Simulation summary

Crystal  Space group  Case  Functional  Remark  Result
Zr  P63/mmc  Ag migration by the interstitial mechanism  optB86b-vdW on r2SCAN geometries  not checked against measurements  solution energy at the highest saddle point, relative to bulk Ag 2.61 eV
GB self-diffusion in hcp Ti (along the (10-12)[1-210] symmetric tilt GB)  -  -  r²SCAN  this method missed its lab check; the host has moments that may be an artifact; not relaxed in its magnetic state  E_f(V_Ti) 1.39 eV
gas-phase reaction Cu(NEtMe) → CuH + MeN=CHMe  -  -  CCSD(T)//PBE0-D3(BJ)  not checked against measurements  enthalpy change of the reaction at 298 K 59.9 kJ/mol
Ge2Si≡Si• center near the interface of HfO2/SiO2 with Si0.75Ge0.25(001) coherently strained to Si  -  0.6 Å into the Si0.75Ge0.25 from interface 4, the lower (001) face of Si0.75Ge0.25 against SiO2, total charge 0, reaction: Si-H + NH3 → Si-NH2 + H2  RPBE  one path at one site in one model; the bonds that change differ from those named; an end point may not be fully relaxed; more than one step, with one saddle converged; not checked against measurements  forward barrier height 0.85 eV